[r2SCAN meta-GGA] am-InGaZnO4, O atom (bonded to 2 In and 1 Ga; 2.91 Å from the defect) at an O vacancy (charge 0; the missing O was bonded to 2 Ga and 1 Zn; nearest metals Ga at 1.6 Å, Ga at 1.6 Å, Zn at 2.0 Å, Zn at 3.8 Å and In at 3.8 Å) (remark: not checked against measurements; a learned potential made the glass; with the core hole its sign may differ): O 1s XPS binding energy shift (initial-state approximation) referenced to the mean of all O sites in the defect-free film = -0.15 eV, initial-state O 1s core-level shift (CLS) from the same atom's binding energy in the pristine structure = -0.03 eV